Computed values

According to CHGNet 0.3.0 (machine-learned potential), Ba2Br2Fe2OSe2 (I4/mmm) (remark: doubtful: the cell is unstable against strain in DFT) has a bulk modulus of 48 GPa.